aqueous conversion of [Mg(H2PO4)(H2O)5]⁺ (octahedral, singlet, ligand bound by 1 phosphoryl O, protonated at phosphoryl O ×2) to [Mg(H2PO4)(H2O)4]⁺ (trigonal bipyramidal, singlet, ligand bound by 1 phosphoryl O, protonated at phosphoryl O ×2), balanced by liquid water; ligand, in any protonation state: phosphate by ωB97M-V/SMD//B3LYP-D4 with no outer waters (remark: not checked against measurements) → standard Gibbs energy change at 25 °C 13.4 kJ/mol
aqueous conversion of [Ag(SO4)(H2O)3]⁻ (distorted tetrahedral, singlet, ligand bound by 1 sulfuryl O) to [Ag(SO4)(H2O)2]⁻ (T-shaped, singlet, ligand bound by 1 sulfuryl O), balanced by liquid water; ligand, in any protonation state: sulfate by ωB97M-V/SMD//B3LYP-D4 with no outer waters (remark: not checked against measurements; a structure keeps a stray imaginary mode) → standard Gibbs energy change at 25 °C 0.1 kJ/mol
aqueous conversion of [Ni(C7H5N2)(H2O)5]⁺ (octahedral, triplet, ligand bound by 1 ring N) to [Ni(C7H6N2)(OH)(H2O)3]⁺ (square pyramidal, triplet, ligand bound by 1 ring N, protonated at ring N), balanced by liquid water; ligand, in any protonation state: benzimidazole by PBE0-D3(BJ)/SMD//B3LYP-D4 with no outer waters (remark: not checked against measurements) → standard Gibbs energy change at 25 °C 11.0 kJ/mol
aqueous conversion of [As(C2O4)(OH)] (trigonal pyramidal, singlet, ligand bound by 2 carboxyl O) to [As(C2O4)(OH)(H2O)] (seesaw, singlet, ligand bound by 2 carboxyl O), balanced by liquid water; ligand, in any protonation state: oxalate by ωB97M-V/SMD//B3LYP-D4 with no outer waters (remark: not checked against measurements) → standard Gibbs energy change at 25 °C 12.1 kJ/mol
aqueous conversion of [Ru(C6H5O7)(H2O)3] (octahedral, doublet, ligand bound by 1 alcohol O and 2 carboxyl O, protonated at carboxyl O) to [Ru(C6H5O7)(H2O)4] (octahedral, doublet, ligand bound by 1 alcohol O and 1 carboxyl O, protonated at carboxyl O), balanced by liquid water; ligand, in any protonation state: citrate by LC-ωPBE-D3(BJ)/SMD//B3LYP-D4 with no outer waters (remark: not checked against measurements) → standard Gibbs energy change at 25 °C 37.7 kJ/mol
aqueous conversion of C4H4O4 (singlet, protonated at carboxyl O ×2) to C4H4O4 (singlet, closed by a hydrogen bond from an acidic OH to another of its oxygens, protonated at carboxyl O ×2), ligand, in any protonation state: maleate by r2SCAN-D4/SMD//B3LYP-D4 with no outer waters (remark: not checked against measurements) → standard Gibbs energy change at 25 °C -4.1 kJ/mol
aqueous conversion of [Cu(C7H4O3)(H2O)4] (octahedral, doublet, ligand bound by 1 carboxyl O and 1 phenolic O) to [Cu(C7H4O3)(H2O)2] (square planar, doublet, ligand bound by 1 carboxyl O and 1 phenolic O), balanced by liquid water; ligand, in any protonation state: salicylate by r2SCAN-D4/SMD//B3LYP-D4 with no outer waters (remark: not checked against measurements) → standard Gibbs energy change at 25 °C -0.8 kJ/mol
aqueous conversion of [Pb(NH2OH)(H2O)5]²⁺ (distorted pentagonal pyramidal, singlet, ligand bound by 1 O on N, protonated at amine N) to [Pb(NH2OH)(H2O)3]²⁺ (seesaw, singlet, ligand bound by 1 O on N, protonated at amine N), balanced by liquid water; ligand, in any protonation state: hydroxylamine by r2SCAN-D4/SMD//B3LYP-D4 with no outer waters (remark: not checked against measurements) → standard Gibbs energy change at 25 °C -6.7 kJ/mol
the aqueous conversion of [MoO3(C2H5O2)]⁻ (tetrahedral, singlet, ligand bound by 1 alcohol O, protonated at alcohol O) to [MoO2(C2H4O2)(OH)]⁻ (trigonal bipyramidal, singlet, ligand bound by 2 alcohol O), balanced by liquid water; ligand, in any protonation state: ethylene glycol by LC-ωPBE-D3(BJ)/SMD//B3LYP-D4 with no outer waters (remark: not checked against measurements) → standard Gibbs energy change at 25 °C 7.7 kJ/mol
aqueous conversion of [VO2(C2O4)(H2O)]⁻ (distorted trigonal bipyramidal, singlet, ligand bound by 2 carboxyl O) to [VO2(C2O4)(H2O)2]⁻ (octahedral, singlet, ligand bound by 2 carboxyl O), balanced by liquid water; ligand, in any protonation state: oxalate by r2SCAN-D4/SMD//B3LYP-D4 with no outer waters (remark: not checked against measurements) → standard Gibbs energy change at 25 °C 17.8 kJ/mol
aqueous conversion of [Fe(C3H7NO2)(OH)(H2O)4]²⁺ (octahedral, sextet, ligand bound by 1 carboxyl O, protonated at amine N) to [Fe(C3H7NO2)(OH)(H2O)3]²⁺ (octahedral, sextet, ligand bound by 2 carboxyl O, protonated at amine N), balanced by liquid water; ligand, in any protonation state: β-alaninate by r2SCAN-D4/SMD//B3LYP-D4 with no outer waters (remark: not checked against measurements) → standard Gibbs energy change at 25 °C 0.7 kJ/mol
aqueous conversion of [Zn(C7H5O2)(H2O)5]⁺ (octahedral, singlet, ligand bound by 1 carboxyl O) to [Zn(C7H5O2)(H2O)4]⁺ (octahedral, singlet, ligand bound by 2 carboxyl O), balanced by liquid water; ligand, in any protonation state: benzoate by r2SCAN-D4/SMD//B3LYP-D4 with no outer waters (remark: not checked against measurements) → standard Gibbs energy change at 25 °C 1.4 kJ/mol
aqueous conversion of C10H16N2O8 (singlet, protonated at amine N ×2 and carboxyl O ×2) to C10H16N2O8 (singlet, closed by a hydrogen bond from an acidic OH to another of its oxygens, protonated at amine N ×2 and carboxyl O ×2), ligand, in any protonation state: ethylenediaminetetraacetate by r2SCAN-D4/SMD//B3LYP-D4 with no outer waters (remark: not checked against measurements) → standard Gibbs energy change at 25 °C -4.8 kJ/mol
aqueous conversion of [As(C6H4O2)(OH)4]⁻ (octahedral, singlet, ligand bound by 2 phenolic O) to [AsO2(C6H4O2)]⁻ (tetrahedral, singlet, ligand bound by 2 phenolic O), balanced by liquid water; ligand, in any protonation state: catecholate by ωB97M-V/SMD//B3LYP-D4 with no outer waters (remark: not checked against measurements) → standard Gibbs energy change at 25 °C 13.2 kJ/mol
aqueous conversion of [CuF3(H2O)3]⁻ (octahedral, doublet) to [CuF3(H2O)2]⁻ (trigonal bipyramidal, doublet), balanced by liquid water by ωB97M-V/SMD//B3LYP-D4 with 12 explicit outer waters and a learned potential's vibrations (remark: not checked against measurements; unsure by about 10 kJ/mol) → standard Gibbs energy change at 25 °C 1.0 kJ/mol
aqueous conversion of [CeF2(H2O)6]²⁺ (dodecahedral, singlet) to [CeF2(H2O)7]²⁺ (tricapped trigonal prismatic, singlet), balanced by liquid water by ωB97M-V/SMD//B3LYP-D4 with no outer waters (remark: not checked against measurements) → standard Gibbs energy change at 25 °C 20.6 kJ/mol
aqueous conversion of [ZrCl(H2O)7]³⁺ (dodecahedral, singlet) to [ZrCl(H2O)6]³⁺ (capped trigonal prismatic, singlet), balanced by liquid water by PBE0-D3(BJ)/SMD//B3LYP-D4 with no outer waters (remark: not checked against measurements) → standard Gibbs energy change at 25 °C 7.3 kJ/mol
aqueous conversion of [Zr(H2PO2)(OH)3(H2O)2] (distorted octahedral, singlet, ligand bound by 1 O) to [Zr(H2PO2)(OH)3(H2O)] (trigonal bipyramidal, singlet, ligand bound by 1 O), balanced by liquid water; ligand, in any protonation state: hypophosphite by r2SCAN-D4/SMD//B3LYP-D4 with no outer waters (remark: not checked against measurements) → standard Gibbs energy change at 25 °C 24.5 kJ/mol
aqueous conversion of [Mn(C2O4)(H2O)4] (octahedral, sextet, ligand bound by 2 carboxyl O) to [Mn(C2O4)(H2O)3] (trigonal bipyramidal, sextet, ligand bound by 2 carboxyl O), balanced by liquid water; ligand, in any protonation state: oxalate by r2SCAN-D4/SMD//B3LYP-D4 with no outer waters (remark: not checked against measurements) → standard Gibbs energy change at 25 °C 12.8 kJ/mol
aqueous conversion of [Zr(C2O4)(OH)2(H2O)3] (pentagonal bipyramidal, singlet, ligand bound by 2 carboxyl O) to [Zr(C2O4)(OH)2(H2O)4] (dodecahedral, singlet, ligand bound by 2 carboxyl O), balanced by liquid water; ligand, in any protonation state: oxalate by LC-ωPBE-D3(BJ)/SMD//B3LYP-D4 with no outer waters (remark: not checked against measurements) → standard Gibbs energy change at 25 °C 26.3 kJ/mol
aqueous conversion of [Ga(C2H2O2S)(H2O)4]⁺ (octahedral, singlet, ligand bound by 1 carboxyl O and 1 thiol S) to [Ga(C2H2O2S)(H2O)3]⁺ (trigonal bipyramidal, singlet, ligand bound by 1 carboxyl O and 1 thiol S), balanced by liquid water; ligand, in any protonation state: thioglycolate by r2SCAN-D4/SMD//B3LYP-D4 with no outer waters (remark: not checked against measurements) → standard Gibbs energy change at 25 °C 8.4 kJ/mol
aqueous conversion of [Pb(C2H3N3)(H2O)5]²⁺ (distorted pentagonal pyramidal, singlet, ligand bound by 1 ring N, protonated at ring N) to [Pb(C2H3N3)(H2O)4]²⁺ (square pyramidal, singlet, ligand bound by 1 ring N, protonated at ring N), balanced by liquid water; ligand, in any protonation state: 1,2,4-triazole by PBE0-D3(BJ)/SMD//B3LYP-D4 with no outer waters (remark: not checked against measurements) → standard Gibbs energy change at 25 °C -8.9 kJ/mol
aqueous conversion of [Hf(H3SiO4)2(OH)2(H2O)2] (octahedral, singlet, ligand bound by 2 O, protonated at O ×6) to [Hf(H3SiO4)2(OH)2(H2O)3] (pentagonal bipyramidal, singlet, ligand bound by 2 O, protonated at O ×6), balanced by liquid water; ligand, in any protonation state: silicate by ωB97M-V/SMD//B3LYP-D4 with no outer waters (remark: not checked against measurements) → standard Gibbs energy change at 25 °C 24.3 kJ/mol
aqueous conversion of [Hg(C3H4N2)(H2O)5]²⁺ (distorted octahedral, singlet, ligand bound by 1 ring N, protonated at ring N) to [Hg(C3H4N2)(H2O)3]²⁺ (seesaw, singlet, ligand bound by 1 ring N, protonated at ring N), balanced by liquid water; ligand, in any protonation state: imidazole by r2SCAN-D4/SMD//B3LYP-D4 with no outer waters (remark: not checked against measurements) → standard Gibbs energy change at 25 °C 0.5 kJ/mol
aqueous conversion of [Sr(C2H4O7P2)(H2O)5]²⁻ (distorted square antiprismatic, singlet, ligand bound by 1 alcohol OH and 2 phosphoryl O, protonated at coordinated alcohol O) to [Sr(C2H5O7P2)(OH)(H2O)6]²⁻ (square antiprismatic, singlet, ligand bound by 1 phosphoryl O, protonated at alcohol O and phosphoryl O), balanced by liquid water; ligand, in any protonation state: 1-hydroxyethane-1,1-diphosphonate by r2SCAN-D4/SMD//B3LYP-D4 with no outer waters (remark: not checked against measurements) → standard Gibbs energy change at 25 °C 28.0 kJ/mol
the aqueous conversion of [SnF(H2O)3]⁺ (distorted seesaw, singlet) to [SnF(H2O)4]⁺ (square pyramidal, singlet), balanced by liquid water by PBE0-D3(BJ)/SMD//B3LYP-D4 with no outer waters (remark: not checked against measurements) → standard Gibbs energy change at 25 °C 8.9 kJ/mol
formation of trigonal bipyramidal [NbO(NH3)(OH)3] (singlet) from distorted octahedral [NbO(NH3)(OH)3(H2O)] (singlet) in water, balanced by liquid water by LC-ωPBE-D3(BJ)/SMD//B3LYP-D4 with no outer waters (remark: not checked against measurements) → standard Gibbs energy change at 25 °C -2.3 kJ/mol
aqueous conversion of [Sc(NH2OH)(H2O)6]³⁺ (capped octahedral, singlet, ligand bound by 1 O on N, protonated at amine N) to [Sc(NH2OH)(H2O)5]³⁺ (octahedral, singlet, ligand bound by 1 O on N, protonated at amine N), balanced by liquid water; ligand, in any protonation state: hydroxylamine by LC-ωPBE-D3(BJ)/SMD//B3LYP-D4 with no outer waters (remark: not checked against measurements) → standard Gibbs energy change at 25 °C -8.1 kJ/mol
aqueous conversion of [BiF3(H2O)2] (distorted square pyramidal, singlet) to [BiF3(H2O)] (seesaw, singlet), balanced by liquid water by LC-ωPBE-D3(BJ)/SMD//B3LYP-D4 with no outer waters (remark: not checked against measurements) → standard Gibbs energy change at 25 °C -4.6 kJ/mol
aqueous conversion of [Co(C6H5O2)(H2O)4]⁺ (octahedral, quartet, ligand bound by 1 phenolic O and 1 phenolic OH, protonated at coordinated phenolic O) to [Co(C6H5O2)(H2O)5]⁺ (octahedral, quartet, ligand bound by 1 phenolic O, protonated at phenolic O), balanced by liquid water; ligand, in any protonation state: catecholate by ωB97M-V/SMD//B3LYP-D4 with 12 explicit outer waters and a learned potential's vibrations (remark: not checked against measurements; unsure by about 10 kJ/mol) → standard Gibbs energy change at 25 °C 23.0 kJ/mol
aqueous conversion of [Cu(C6H4NO2)(H2O)] (distorted T-shaped, singlet, ligand bound by 1 carboxyl O and 1 ring N) to [Cu(C6H4NO2)(H2O)3] (tetrahedral, singlet, ligand bound by 1 ring N), balanced by liquid water; ligand, in any protonation state: picolinate by r2SCAN-D4/SMD//B3LYP-D4 with no outer waters (remark: not checked against measurements; a structure keeps a stray imaginary mode) → standard Gibbs energy change at 25 °C 26.7 kJ/mol
aqueous conversion of [CeCl(OH)(H2O)6]⁺ (dodecahedral, doublet) to [CeCl(OH)(H2O)4]⁺ (octahedral, doublet), balanced by liquid water by PBE0-D3(BJ)/SMD//B3LYP-D4 with no outer waters (remark: not checked against measurements) → standard Gibbs energy change at 25 °C 2.1 kJ/mol